InSnSb (P63mc) / MACE-MPA-0 (machine-learned potential) / volume 30.9 Å³ per atom
C5H10N10O2 (P-1) / rVV10 / computed energy gap 3.05 eV
B1 CdO, biaxially strained by +2% in the (110) plane, cell otherwise fixed / WC / density of states N(E) averaged over approximately EF ± 0.2 eV 0.248 states/eV per atom / mean Fermi speed 2.234 10⁵ m/s / elastic strain energy 11.00 meV atom⁻¹ / mean biaxial stress (tension positive) 6.548 GPa
NaSnSb (P63mc), lattice parameters set to NaGeSb values / DFT-HSE06 / computed energy gap 0.40 eV
Sc6AsP2Sb3 (C2/m), biaxially strained by -1.5% in the (010) plane, cell otherwise fixed / HSE12s+SOC / density of states N(E) averaged over approximately EF ± 0.4 eV 0.150 states/eV per atom
CoNi5 (P-62m) / PBEsol+DMFT / maximum long-time d-shell magnetic moment in the paramagnetic phase 1.263 μB / largest instantaneous d-shell magnetic moment 1.752 μB / quasi-particle mass in units of the bare band mass 2.458
C4H12I4N2 (P-1) / HSE06+D3 / computed energy gap 2.81 eV
Sc4Co2PdZn (R-3m), spin polarisation off / DFT-r2SCAN / density of states N(E) averaged over approximately EF ± 0.4 eV 0.610 states/eV per atom
Al5GaN5As (P1), +2.4% isotropic strain within the (001) plane / DFT-r2SCAN (remark: doubtful) / harmonic mean of the directional hole effective masses 0.741 m_0
ScPtAu2 (P4/mmm) / SevenNet-0 (machine-learned potential) / elastic tensor component C44 21.75 GPa / Poisson's ratio (Voigt–Reuss–Hill average) 0.423 / speed of sound (longitudinal, polycrystalline) 3.399 km/s / vt (polycrystal) 1.242 km/s / elastic Debye temperature θD 161.9 K
RhNi2Cu2Al5 (P4mm), -0.5% isotropic strain within the (001) plane / HSE12s / density of states N(E) averaged over approximately EF ± 0.2 eV 0.231 states/eV per atom
PbSrPBr (R3m) / DFT-PBEsol / computed Eg^dir 1.465 eV